[hybrid DFT (HSE06)] ecandrewsite (O3TiZn): computed band gap Eg = 4.77 eV [experiment: band gap = 3.1 eV]